Formula	Space group	System	Functional	Remark	Result
adlayer of dmap on Al-terminated NiAl(100)	-	1.49 nm² cell, dmap: 1-dimethylamino-2-propoxide	optB88-vdW//rev-vdW-DF2	not checked against measurements	mean formation energy per adsorbate at 4.7 per nm², referenced to CH4(g), H2O(g), NH3(g) and H2(g) 2.67 eV
a-InGaZnO4 terminated by OH at an areal density of 6.9 nm⁻²	-	band of the Zn-O stretch of O bonded to Ga, In and Zn (mixed with the In-O stretch of O bonded to Ga, In and Zn; skeletal bend at Ga bonded to five O; one mode per cell) at the reacting site before the step O-H* + O-ZnEt* → (O)2Zn* + C2H6 (earlier: ZnEt2 binds at O-H and loses Et as C2H6), cell covering 1.2 square nanometres	PBEsol	one small patch, and a learned potential made the glass	mean internuclear distance r of the bonds taking part in the stretch 1.869 Å
orthorhombic disilicon dinitride oxide (Si2N2O)	Cmc21, No. 36	vacancy–F defect pair (V_Si–F_O), q = -1, point group C1	RPBE at r2SCAN's lattice	-	bond length r(F–Si) in the defect centre 1.602 Å
diamond-cubic germanium	-	N–Ga defect pair (N_Ge–Ga_Ge), experimental lattice constants, q = 0	r2SCAN	such values missed their lab check; one k-point can split like atoms by about 0.3 eV	initial-state Ge 2p core-level binding-energy shift relative to the perfect crystal, averaged over 3 atoms 2.6 Å from the defect center 0.81 eV; initial-state Ge 2p core-level binding-energy shift relative to the perfect crystal, averaged over 3 atoms 3.1 Å from the defect center -0.29 eV; initial-state Ge 2p core-level binding-energy shift relative to the perfect crystal, averaged over 5 atoms 4.0 Å from the defect center 0.10 eV; initial-state Ge 2p core-level binding-energy shift relative to the perfect crystal, averaged over 2 atoms 4.3 Å from the defect center -0.14 eV; initial-state Ge 2p core-level binding-energy shift relative to the perfect crystal, averaged over 3 atoms 4.8 Å from the defect center 0.09 eV